1. zinc orthostannate [P4122], Cu_i: r²SCAN d_min(Cu–O), q = +3 1.90 Å, d_min(Cu–O), q = +2 1.95 Å, d_min(Cu–O), q = +1 1.82 Å
2. rhombohedral lithium niobate [R3c], Cu_Nb: r²SCAN d_min(Cu–O), q = -4 2.02 Å, Cu off-site displacement, q = -4 0.02 Å
3. bixbyite dysprosia, substitutional Cu impurity at the Dy site, substitutional site 8a, coordination number 6 with O ligands, mean bond length at the site 2.28 Å: r²SCAN d_min(Cu–O), q = -1 2.09 Å, Cu off-site displacement, q = -1 0.00 Å, d_min(Cu–O), q = -2 1.87 Å, Cu off-site displacement, q = -2 1.16 Å
4. ferroelectric lithium tantalate, Cu_i: r²SCAN (remark: this charge state isn't settled) d_min(Cu–O), q = 0 1.95 Å